Calculated properties

Task: estimate the HSE06 + spin-orbit coupling result for holes in orthorhombic ZnGeN2 [Pna21].
Answer: Seebeck coefficient at 900 K and a carrier concentration of 1e+18 cm⁻³ 762 μV/K, Seebeck coefficient at 900 K and a carrier concentration of 1e+19 cm⁻³ 564 μV/K, Seebeck coefficient at 900 K and a carrier concentration of 1e+20 cm⁻³ 368 μV/K and Seebeck coefficient at 900 K and a carrier concentration of 1e+21 cm⁻³ 184 μV/K